Calculated properties

PBEsol run on Cu self-adatom on Cu(111) with 25 at.% Ru in the outermost layer (remark: the added element's arrangement is assumed) finished: shortest adatom–Cu bond length at the saddle point of the hop with the lowest activation energy = 2.32 angstrom, h_TS of the easiest hop (zero at the clean surface's outermost atom) = 1.75 angstrom, Bader charge at the transition state for the most favourable hop = 0.09 e, absolute value of the Hirshfeld-projected spin moment on the adatom, easiest-hop TS = 0.00 μB